{"formula": "amorphous In-Zn-O with In:Zn = 1:5", "case": "O atom (bonded to 4 Zn; 3.48 Å from the defect) at interstitial H (charge +1; as a hydroxyl; nearest metals Zn at 2.4 Å, Zn at 2.4 Å, Zn at 2.4 Å, Zn at 2.5 Å and Zn at 2.5 Å)", "xc": "r2SCAN", "remark": "such values missed their lab check; a learned potential made the glass; the sign means little, as η is near 1", "¹⁷O quadrupole coupling C_Q (eQV_zz/h) [MHz]": 1.45, "ηQ": 0.90}
{"formula": "amorphous Ga2O3", "case": "O atom (bonded to 3 Ga at 1.78 to 2.27 Å), defect-free, quenched sample 1", "xc": "HSE06 on r²SCAN geometries", "remark": "such values missed their lab check; a learned potential made the glass; the sign means little, as η is near 1", "¹⁷O quadrupole coupling C_Q (eQV_zz/h) [MHz]": 6.07}
{"formula": "amorphous Ga-Zn-O with Ga:Zn = 1:1", "case": "O atom (bonded to 3 Ga; 3.68 Å from the defect) at an O vacancy holding two H (charge +2; as one H on metal and a hydroxyl; the missing O was bonded to 2 Ga and 2 Zn; nearest metals Ga at 1.8 Å, Zn at 2.6 Å, Zn at 2.9 Å, Ga at 3.0 Å and Zn at 3.1 Å)", "xc": "r2SCAN", "remark": "such values missed their lab check; a learned potential made the glass", "¹⁷O quadrupole coupling C_Q (eQV_zz/h) [MHz]": 5.53, "ηQ": 0.60}
{"formula": "amorphous In-Ga-O with In:Ga = 1:2", "case": "O atom (bonded to 3 In and 1 Ga; 2.87 Å from the defect) at interstitial H (charge -1; as H on metal; nearest metals In at 1.8 Å, Ga at 1.9 Å, Ga at 3.2 Å, In at 3.3 Å and Ga at 3.7 Å)", "xc": "HSE06 on r²SCAN geometries", "remark": "such values missed their lab check; a learned potential made the glass; usually not the lowest form at this charge", "¹⁷O quadrupole coupling C_Q (eQV_zz/h) [MHz]": -2.80}
{"formula": "amorphous InGaZnO4 generated with a cooling rate of 270 K/ps", "case": "O atom (bonded to 3 In and 1 Zn at 1.97 to 2.32 Å), pristine structure from quench run 4", "xc": "r²SCAN with semicore states", "remark": "such values missed their lab check; a learned potential made the glass", "¹⁷O quadrupole coupling C_Q (eQV_zz/h) [MHz]": 2.23}
{"formula": "amorphous In-Ga oxide (In:Ga = 1:5)", "case": "O atom (bonded to 2 In and 1 Ga; 1.73 Å from the defect) at interstitial H (charge +1; as a hydroxyl; nearest metals Ga at 2.3 Å, Ga at 2.4 Å, Ga at 2.5 Å, In at 3.1 Å and In at 3.2 Å)", "xc": "r2SCAN", "remark": "such values missed their lab check; a learned potential made the glass", "¹⁷O quadrupole coupling C_Q (eQV_zz/h) [MHz]": -4.37, "ηQ": 0.62}
{"formula": "amorphous oxide with a metal composition of In:Ga:Zn = 3:1:1", "case": "O atom (bonded to 2 In and 1 Ga; 3.83 Å from the defect) at interstitial H (charge +1; as a hydroxyl; nearest metals Ga at 2.6 Å, In at 2.6 Å, In at 2.6 Å, In at 3.0 Å and Zn at 3.2 Å)", "xc": "r2SCAN", "remark": "such values missed their lab check; a learned potential made the glass", "¹⁷O quadrupole coupling C_Q (eQV_zz/h) [MHz]": -3.13, "ηQ": 0.32}
{"formula": "amorphous oxide with a metal composition of In:Ga:Zn = 2:2:1", "case": "O atom (bonded to 3 In and 1 Zn at 1.99 to 2.17 Å), pristine structure from quench run 6", "xc": "r2SCAN", "remark": "such values missed their lab check; a learned potential made the glass", "¹⁷O quadrupole coupling C_Q (eQV_zz/h) [MHz]": 1.95, "ηQ": 0.54}
{"formula": "amorphous oxide with a metal composition of In:Ga:Zn = 1:1:4", "case": "O atom (of a hydroxyl; neighbours Zn at 2.05 Å (which has 4 O), Zn at 2.05 Å (4 O), Zn at 2.15 Å (4 O); H at 0.987 Å; 0.99 Å from the defect) at interstitial H (charge +1; as a hydroxyl; nearest metals Zn at 2.5 Å, Zn at 2.5 Å, Zn at 2.6 Å, Zn at 2.7 Å and Ga at 3.2 Å)", "xc": "LAK on r²SCAN geometries", "remark": "such values missed their lab check; a learned potential made the glass", "¹⁷O quadrupole coupling C_Q (eQV_zz/h) [MHz]": -5.14, "ηQ": 0.30}
{"formula": "amorphous In-Zn-O with In:Zn = 2:1", "case": "O atom (neighbours In at 2.08 Å (which has 6 O), In at 2.10 Å (5 O), In at 2.23 Å (3 O); 2.43 Å from the defect) at an O vacancy holding one H (charge -1; as H on metal; the missing O was bonded to 3 In; nearest metals In at 1.5 Å, In at 2.1 Å, In at 2.4 Å, Zn at 2.4 Å and In at 3.6 Å)", "xc": "HSE06 on r²SCAN geometries", "remark": "such values missed their lab check; a learned potential made the glass; it may ionize in a larger cell; metals trap two of the electrons, and in HSE06 such forms are almost never as stable as charge +1; includes a lasting rearrangement of the glass", "¹⁷O quadrupole coupling C_Q (eQV_zz/h) [MHz]": 5.57, "ηQ": 0.28}
{"formula": "amorphous In-Ga-Zn oxide (In:Ga:Zn = 4:2:3)", "case": "O atom (neighbours Ga at 1.94 Å (which has 5 O), Zn at 1.96 Å (4 O), In at 2.21 Å (6 O), In at 2.25 Å (5 O); 2.45 Å from the defect) at an O vacancy (charge 0; the missing O was bonded to 3 In and 1 Zn; nearest metals In at 1.9 Å, In at 2.2 Å, Zn at 2.3 Å, In at 2.3 Å and Zn at 3.2 Å)", "xc": "LAK on r²SCAN geometries", "remark": "such values missed their lab check; a learned potential made the glass; it may ionize in a larger cell; the sign means little, as η is near 1", "¹⁷O quadrupole coupling C_Q (eQV_zz/h) [MHz]": 2.48, "ηQ": 0.94}
{"formula": "amorphous oxide with a metal composition of In:Ga:Zn = 4:1:1", "case": "O atom (bonded to 2 In and 2 Ga; 3.64 Å from the defect) at an O vacancy (charge +2; the missing O was bonded to 3 In and 1 Zn; nearest metals In at 2.4 Å, In at 2.4 Å, In at 2.5 Å, Zn at 2.5 Å and Zn at 3.2 Å)", "xc": "HSE06 on r²SCAN geometries", "remark": "such values missed their lab check; a learned potential made the glass", "¹⁷O quadrupole coupling C_Q (eQV_zz/h) [MHz]": 3.70}
{"formula": "amorphous In-Ga-O with In:Ga = 1:1", "case": "O atom (bonded to 2 In and 1 Ga at 1.85 to 2.14 Å), pristine structure from quench run 3", "xc": "r²SCAN with semicore states", "remark": "such values missed their lab check; a learned potential made the glass", "¹⁷O quadrupole coupling C_Q (eQV_zz/h) [MHz]": 3.88}
{"formula": "amorphous In-Ga-Zn oxide (In:Ga:Zn = 2:1:1)", "case": "O atom (bonded to 2 Ga and 1 Zn; 2.68 Å from the defect) at interstitial H (charge +1; as a hydroxyl; nearest metals Ga at 2.4 Å, In at 2.5 Å, Zn at 2.6 Å, In at 2.6 Å and Zn at 3.0 Å)", "xc": "r2SCAN", "remark": "such values missed their lab check; a learned potential made the glass; the sign means little, as η is near 1", "¹⁷O quadrupole coupling C_Q (eQV_zz/h) [MHz]": -4.70, "ηQ": 0.90}
{"formula": "amorphous oxide with a metal composition of In:Ga:Zn = 1:3:6", "case": "O atom (bonded to 2 Ga and 1 Zn; 3.04 Å from the defect) at an O vacancy (charge +2; the missing O was bonded to 1 Ga and 3 Zn; nearest metals Zn at 2.1 Å, Ga at 2.3 Å, Zn at 2.5 Å, Zn at 2.6 Å and Zn at 3.1 Å)", "xc": "LAK on r²SCAN geometries", "remark": "such values missed their lab check; a learned potential made the glass; includes a lasting rearrangement of the glass", "¹⁷O quadrupole coupling C_Q (eQV_zz/h) [MHz]": 4.84}
{"formula": "amorphous Ga-Zn-O with Ga:Zn = 1:5", "case": "O atom (bonded to 4 Zn at 1.90 to 2.06 Å), pristine structure from quench run 1", "xc": "r2SCAN", "remark": "such values missed their lab check; a learned potential made the glass; the sign means little, as η is near 1", "¹⁷O quadrupole coupling C_Q (eQV_zz/h) [MHz]": 0.49, "ηQ": 0.95}